Computed values

Within LAK on r2SCAN geometries, a Ga atom (bonded to 4 O; 3.61 Å from the defect) at an O vacancy holding one H (charge -1; as H on metal; the missing O was bonded to 3 In and 1 Zn; nearest metals In at 1.7 Å, Zn at 2.0 Å, In at 2.5 Å, In at 2.7 Å and In at 2.8 Å) in low-density amorphous structure of InGaZnO4 at 5.53 grams per cubic centimetre (remark: such values missed their lab check; a learned potential made the glass; it may ionize in a larger cell; metals trap two of the electrons, and in HSE06 such forms are almost never as stable as charge +1) is found to have a ⁷¹Ga NMR quadrupolar coupling parameter C_Q of 13.6 MHz.